Task: estimate the r²SCAN+rVV10 result for the etch step (*O)Si(CH3)3 + HF(g) + MeOH(g) → (*O)SiF(CH3)2 + CH3OH(g) + CH4(g) (HF replacing CH3, with MeOH as the proton's relay) on α-cristobalite SiO2(101) with 2.4 OSiMe3 and 2.4 OH per nm² (1.63 nm² cell).
Answer: lower bound on the transition state's imaginary frequency 936 cm-1